1. amorphous-like RuO2 layer on Ru(0001) with 3.8 surface OH per nm² (modelling Ru's native oxide), reaction Ru(acac)3 → C15H20O6Ru* + H* (by C-H scission; Ru(acac)3 = tris(acetylacetonato)ruthenium), 1.57 nm² of surface per supercell: optB88-vdW//r²SCAN+rVV10 (remark: not checked against measurements; a product has no bond to the surface, and might desorb; its electronic state is in doubt; one patch of a glass that a learned potential made) E(adsorbed products) − E(separated reactants), with the surface annealed -1.14 eV
2. a-Al2O3 (7.2 OH/nm²), reaction C7H5O2* + H* → PhCOOH at a full inhibitor layer of benzoic acid (bound by PhCOOH + OH* → C7H5O2* + H2O; 4.5 per nm²), 1.11 nm² of surface per supercell: r²SCAN+rVV10 (remark: one patch of a glass that a learned potential made; the saddle may be that of another motion; the slab has a lower form) Bader charge of the reacting Al atom at the transition state 2.59 e, Bader charge of the reacting H atom at the transition state 0.64 e
3. clean W(110), reaction Mo(NMe2)4 → Mo(NMe2)3* + NMe2* (Mo(NMe2)4 = tetrakis(dimethylamido)molybdenum) at a full inhibitor layer of aniline (bound by aniline → C6H6N* + ½ H2; 2.7 per nm²), 1.48 nm² of surface per supercell: rev-vdW-DF2//r²SCAN+rVV10 (remark: not checked against measurements; from a constrained structure, not a true saddle; its electronic state is in doubt) ETS − E(separated reactants) 3.39 eV, activation barrier from the adsorbed state 4.10 eV, ΔE‡ shift of the TS level by the inhibitor (inhibited − uninhibited, best site on each) 7.63 eV
4. bare TiN(100), reaction Ru(chd)(CO)3 → Ru(chd)(CO)2* + CO* (Ru(chd)(CO)3 = tricarbonyl(1,3-cyclohexadiene)ruthenium) at a full inhibitor layer of ethanol (bound by EtOH → C2H5O* + ½ H2; 6.7 per nm²), less one molecule per cell,, 1.78 nm² cell: optB88-vdW//r²SCAN+rVV10 (remark: not checked against measurements; an unconfirmed saddle) ETS − E(separated reactants) 0.95 eV, activation barrier from the adsorbed state 1.81 eV, ΔE‡ shift of the TS level by the inhibitor (inhibited − uninhibited, best site on each) 1.70 eV
5. chlorinated monoclinic HfO2(-111), with 2.3 terminal Cl and 6.9 bridging Cl per nm², reaction Cl* + Hf(MeCp)2Me(OMe) → OMe* + Hf(MeCp)2MeCl (Hf(MeCp)2Me(OMe) = methoxo(methyl)bis(methylcyclopentadienyl)hafnium), 1.31 nm² cell, gas at 10 Pa: transition-state theory on HSE06-D3(BJ)//r²SCAN+rVV10 (remark: r2SCAN+rVV10 missed its lab check on sticking probabilities; includes the strain of a crowded layer; with estimated vibrations) base-10 logarithm of the per-site net rate in s⁻¹ at 150 °C, assuming no competing reactions -18.1, base-10 logarithm of the per-site net rate in s⁻¹ at 250 °C, assuming no competing reactions -15.5, base-10 logarithm of the per-site net rate in s⁻¹ at 350 °C, assuming no competing reactions -13.6, base-10 logarithm of the per-site net rate in s⁻¹ at 450 °C, assuming no competing reactions -12.3
6. clean Cu(100), reaction Hf(NMe2)4 → Hf(NMe2)3* + NMe2* (Hf(NMe2)4 = tetrakis(dimethylamido)hafnium) at a full inhibitor layer of aniline (bound by aniline → C6H6N* + ½ H2; 3.9 per nm²), 1.01 nm² of surface per supercell: r²SCAN+rVV10 (remark: an unconfirmed saddle; the inhibitors move aside, over an unknown barrier) Bader charge of the reacting Cu atom at the transition state 0.23 e, Bader charge of the reacting Hf atom at the transition state 2.34 e, Bader charge of the reacting N atom at the transition state -1.13 e
7. a-SiO2 (4.1 OH/nm²), reaction Co(CO)3(NO) → Co(CO)2(NO)* + CO, 1.45 nm² periodic slab, gas held at 10 Pa: transition-state theory on r²SCAN+rVV10 (remark: this method missed its lab check on sticking probabilities; one patch of a glass that a learned potential made; the slab has a lower form) Arrhenius activation energy of the reaction from the adsorbed state at 250 °C 1.56 eV, log10 of the prefactor of the reaction from the adsorbed state in s⁻¹ at 250 °C 14.4, log10 k_fwd (k_fwd in s⁻¹, adsorbed reactant) at 250 °C -0.7, log10 of the rate constant of the reverse reaction in s⁻¹ at 250 °C 10.5, log10 γ (γ = reaction probability per collision) at 250 °C -12.6
8. Mo(110) + (2×1)-O(3-fold hollow) at θ = 1/2, reaction Hf(NMe2)4 → C8H23HfN4* + H* (by C-H scission, on the surface's metal atoms; Hf(NMe2)4 = tetrakis(dimethylamido)hafnium) at a full inhibitor layer of aniline (bound by aniline → C6H6N* + ½ H2; 3.9 per nm²), 1.82 nm² of surface per supercell: r²SCAN+rVV10 (remark: the inhibitors move aside, over an unknown barrier) length of the reacting C–H bond in the transition-state structure 1.72 Å, length of the reacting H–Mo bond in the transition-state structure 2.12 Å, length of the reacting C–Mo bond in the transition-state structure 3.43 Å
9. bare TiC(100) slab, tricarbonyl(2,3-dimethylbutadiene)ruthenium adsorbed, 1.21 nm² of surface per supercell: transition-state theory on rev-vdW-DF2//r²SCAN+rVV10 (remark: not checked against measurements) Arrhenius activation energy for molecular desorption (250 °C) 1.70 eV, log10[k_des,mol (s⁻¹)] at 150 °C 1.1, log10[k_des,mol (s⁻¹)] at 250 °C 5.0, log10[k_des,mol (s⁻¹)] at 350 °C 7.6, log10[k_des,mol (s⁻¹)] at 450 °C 9.5
10. amorphous MoO3 with an OH density of 4.1 nm⁻², as a model of native Mo oxide, reaction Ru(EtCp)2 → C14H17Ru* + H* (by C-H scission; Ru(EtCp)2 = bis(ethylcyclopentadienyl)ruthenium) at a full inhibitor layer of bis(dimethylamino)dimethylsilane (bound by SiMe2(NMe2)2 + H* → SiC4H12N* + C2H7N; 2.0 per nm²), 1.46 nm² periodic slab, gas held at 10 Pa: transition-state theory on rev-vdW-DF2//r²SCAN+rVV10 (remark: not checked against measurements; a structure isn't fully relaxed; from a constrained structure, not a true saddle; its electronic state is in doubt; one patch of a glass that a learned potential made; with estimated vibrations) log10 of the rate constant of the reverse reaction in s⁻¹ at 250 °C 0.9
11. a-Si3N4 surface bearing 4.3 NH2 groups and 4.3 NH groups per nm², reaction [C8H17O3P]H* + Hf(NMe2)4 → [C8H17O3P]Hf(NMe2)3* + HNMe2 (Hf(NMe2)4 = tetrakis(dimethylamido)hafnium) at a full inhibitor layer of octylphosphonic acid (bound by OctPO3H2 + NH2* → PC8H18O3* + NH3; 4.3 per nm²), 1.16 nm² periodic slab, gas held at 10 Pa: transition-state theory on r²SCAN+rVV10 (remark: not checked against measurements; from a constrained structure, not a true saddle; its edge-sharing tetrahedra may be unusually reactive; one patch of a glass that a learned potential made; the slab has a lower form; with estimated vibrations) Arrhenius activation energy of the reaction from the adsorbed state at 250 °C 3.84 eV, log10 of the prefactor of the reaction from the adsorbed state in s⁻¹ at 250 °C 8.6, log10 k_fwd (k_fwd in s⁻¹, adsorbed reactant) at 250 °C -28.4, log10 γ (γ = reaction probability per collision) at 250 °C -42.6
12. bare Co(0001), MoO2Cl2 adsorbed on a full inhibitor layer of butanal (bound by butanal → C4H7O* + ½ H2; 6.1 per nm²), less one molecule per cell,, 1.47 nm² cell: rev-vdW-DF2//r²SCAN+rVV10 (remark: not checked against measurements; it binds more strongly between the inhibitors; the reference layer relaxed to a lower form) molecular adsorption energy (negative if bound) -0.38 eV
13. H-passivated Si(100)-2×1 with each dimer atom bonded to one H, reaction Si-H* + Mo(NtBu)2(NMe2)2 → Si-Mo(NtBu)2(NMe2)* + HNMe2 (Mo(NtBu)2(NMe2)2 = bis(tert-butylimido)bis(dimethylamido)molybdenum), 2.36 nm² of surface per supercell: HSE06-D3(BJ)//r²SCAN+rVV10 (remark: r2SCAN+rVV10 missed its lab check on barriers; a higher saddle may lie on the way) activation barrier from the adsorbed state 0.56 eV, ETS − E(separated reactants) -0.28 eV
14. clean NiSi(010) (Pnma setting, b the shortest axis), reaction Ru(EtCp)2 → C14H17Ru* + H* (by C-H scission; Ru(EtCp)2 = bis(ethylcyclopentadienyl)ruthenium), 1.13 nm² periodic slab, gas held at 10 Pa: transition-state theory on r²SCAN+rVV10 (remark: this method missed its lab check on sticking probabilities; a higher saddle may lie on the way; crowded by its periodic images; the adsorbed molecule has a nearly broken bond; the slab has a lower form; with estimated vibrations) log10 of the prefactor of the reaction from the adsorbed state in s⁻¹ at 250 °C 13.4, log10 k_fwd (k_fwd in s⁻¹, adsorbed reactant) at 250 °C 4.5
15. clean Ru(0001), reaction [C5HF6O2]* + Ru(tmm)(CO)3 → [C5HF6O2]Ru(tmm)(CO)2* + CO (Ru(tmm)(CO)3 = tricarbonyl(trimethylenemethane)ruthenium) at a full inhibitor layer of hexafluoroacetylacetone (enol) (bound by Hhfac → C5HO2F6* + ½ H2; 2.5 per nm²), 1.57 nm² periodic slab, gas held at 10 Pa: transition-state theory on rev-vdW-DF2//r²SCAN+rVV10 (remark: not checked against measurements; from a constrained structure, not a true saddle; the final products' energy is unknown; with estimated vibrations) base-10 logarithm of the per-site net rate in s⁻¹ at 150 °C, assuming no competing reactions -31.5, base-10 logarithm of the per-site net rate in s⁻¹ at 250 °C, assuming no competing reactions -25.8, base-10 logarithm of the per-site net rate in s⁻¹ at 350 °C, assuming no competing reactions -21.8
16. GaN(0001) with 3/4 ML OH and 1/4 ML H2O on the top-layer Ga atoms, MoF6 adsorbed, 1.05 nm² periodic slab, gas held at 10 Pa: transition-state theory on optB88-vdW//r²SCAN+rVV10 (remark: not checked against measurements; includes a surface proton's move; the polar slab has an unscreened field; the slab has a lower form) log10 θeq of the intact molecule at 250 °C, neglecting reactions -0.9